Computed values

| Crystal | Case | Functional | Remark | log10(k$_{Eyring}$/s⁻¹) per bond at 80 °C with 1 mol/L pre-associated etchant | log10(k$_{Eyring}$/s⁻¹) per bond at 160 °C with 1 mol/L pre-associated etchant |
|---|---|---|---|---|---|
| aqueous cleavage of the Si-O bond of the silicon oxynitride cluster model Si(NH$_2$)$_2$(OH)-OSiH$_3$ by HF with H$_3$PO$_4$ | explicit solvation by 3 extra waters, 1 molar etchant in preassociated form, associative channel | r2SCAN-D4/SMD//B3LYP-D4 | this method missed its lab check; the change with temperature is unreliable; probably overstates the barrier, as another protonated group would leave first | 3.8 | 5.4 |